linear response in r2SCAN run on YPdGa (#62) finished: electron-phonon coupling λ in r2SCAN = 0.51
PBEsol run on VN (#225) finished: density = 6.39 g/cm³, energy above competing phases = 210 meV/atom, states at Fermi level = 0.82 per eV per atom [observed: density = 6.102 g/cm³ (NaCl type, X-ray density)]
r2SCAN's bands fitted to HSE06's (with spin-orbit coupling) run on Bi3ScSe6 (P21/m) finished: band gap of the bands used, in HSE06 with spin-orbit coupling = 0.56 eV
r2SCAN+rVV10 run on Sc₂OsPd (111) surface (#225) finished: surface energy = 2.19 J/m²